Computed values

CsVS₂ (cesium vanadium sulfide) (C2/c) was studied in r²SCAN+rVV10, where its average self-force constant of Cs equals 28 N/m, its average self-force constant of V equals 312 N/m and its average self-force constant of S equals 147 N/m.
Within r2SCAN, cubic trihafnium tetranitride (I4̄3d) is found to have a highest longitudinal piezoelectric constant e of 1.25 C m⁻², a maximum longitudinal piezoelectric coefficient d33* of 5.9 pC/N, a largest piezoelectric shear constant d of 10.2 pC/N, an abs(dh) of 0.0 pC/N, a maximum longitudinal piezoelectric voltage coefficient g33* of 15.8 mV m/N and a highest electromechanical coupling constant K² (thickness mode) of 1.2 %.
Within r²SCAN+U+rVV10, AuTiF₆ (gold titanium fluoride) (P1̄) is found to have a cV(298 K) of 0.465 J/g·K.
Within r²SCAN with spin–orbit coupling, n-type carriers in yttrium disulfide (C2/m) is found to have a maximum S²σ/τ at 300 K of 8.9 ×10¹⁰ W/(m K² s), a maximum S²σ/τ at 600 K of 34 ×10¹⁰ W/(m K² s) and a maximum S²σ/τ at 900 K of 59 ×10¹⁰ W/(m K² s).
N-type carriers in Cs₂MgH₄ (cesium magnesium hydride) (I4/mmm) was studied in HSE06 with spin–orbit coupling, where its Seebeck coefficient (1e+18 cm⁻³ doping, 900 K) equals -675 uV/K, its Seebeck coefficient (1e+19 cm⁻³ doping, 900 K) equals -478 uV/K, its Seebeck coefficient (1e+20 cm⁻³ doping, 900 K) equals -286 uV/K and its Seebeck coefficient (1e+21 cm⁻³ doping, 900 K) equals -126 uV/K.
GeS₈V₄ (F4̄3m) was studied in r2SCAN, where its volume equals 18.1 Å³ per atom.
ZnFeSnF₆ (zinc iron tin fluoride) (C2) was studied in r²SCAN+U and HSE06, where its optical dielectric constant equals 2.67, its vibrational part of the static dielectric constant equals 13.8, its RI equals 1.64, its birefringence equals 0.016, its reflectivity below the band gap equals 0.058 and its electronic polarizability αe equals 11.1 Å³ per formula unit.
Within r²SCAN+U+rVV10, FeBr3 (R-3) is found to have an average self-force constant of Fe of 115 N/m and an average self-force constant of Br of 74 N/m.